Calculated properties

At the rev-vdW-DF2 level, the reaction MoH2Cp2(g) + 20/3 O3(g) → Mo(s) + 10 CO2(g) + 6 H2(g) (remark: this method missed its lab check, putting depositions too far uphill) shows a reaction energy from total electronic energies of -49.22 eV, a reaction free energy at 200 °C with each gas at 1 bar of -54.81 eV, a reaction free energy at 300 °C with each gas at 1 bar of -55.86 eV and a reaction free energy at 400 °C with each gas at 1 bar of -56.91 eV.

At the r2SCAN+rVV10//rev-vdW-DF2 level, the reaction IrCl(CO)3(g) + HCOOH(g) → Ir(s) + CO2(g) + 3 CO(g) + 1/2 H2(g) + HCl(g) (remark: this method missed its lab check, putting depositions too far uphill) shows a reaction energy from total electronic energies of 2.09 eV, a reaction free energy at 200 °C with each gas at 1 bar of -0.40 eV, a reaction free energy at 300 °C with each gas at 1 bar of -0.85 eV and a reaction free energy at 400 °C with each gas at 1 bar of -1.29 eV.

According to optB88-vdW//rev-vdW-DF2, the reaction Rh(EtCp)(chd)(g) + 26 H2O(g) → Rh(s) + 13 CO2(g) + 69/2 H2(g) (chd: 1,3-cyclohexadiene) (remark: this method missed its lab check, putting depositions too far uphill) has a reaction energy from total electronic energies of 10.61 eV, a reaction free energy at 200 °C with each gas at 1 bar of -5.97 eV, a reaction free energy at 300 °C with each gas at 1 bar of -8.16 eV and a reaction free energy at 400 °C with each gas at 1 bar of -10.44 eV.

At the rev-vdW-DF2 level, the reaction Ru(PF3)5(g) + 15 HCHO(g) → Ru(s) + 15 CO(g) + 5 PH3(g) + 15 HF(g) (remark: this method missed its lab check, putting depositions too far uphill) shows a reaction energy from total electronic energies of 15.52 eV, a reaction free energy at 200 °C with each gas at 1 bar of 0.58 eV, a reaction free energy at 300 °C with each gas at 1 bar of -2.19 eV and a reaction free energy at 400 °C with each gas at 1 bar of -4.96 eV.

According to optB88-vdW//rev-vdW-DF2, the reaction of gaseous Co(CO)4 with 2 SiH3N(CH3)2(g) to give solid CoSi2, 2 CH3NCH2(g), 4 CO(g) and 4 H2(g) (remark: this method missed its lab check, putting depositions too far uphill) has a reaction energy from total electronic energies of 3.78 eV, a reaction free energy at 200 °C with each gas at 1 bar of -1.01 eV, a reaction free energy at 300 °C with each gas at 1 bar of -1.87 eV and a reaction free energy at 400 °C with each gas at 1 bar of -2.73 eV.

According to r2SCAN+rVV10//rev-vdW-DF2, the reaction 2 IrAl(s) + IrF6(g) → 2 AlF3(s) + 3 Ir(s) (remark: this method missed its lab check, putting depositions too far uphill) has a reaction energy from total electronic energies of -16.25 eV, a reaction free energy at 200 °C with each gas at 1 bar of -15.07 eV, a reaction free energy at 300 °C with each gas at 1 bar of -14.84 eV and a reaction free energy at 400 °C with each gas at 1 bar of -14.62 eV.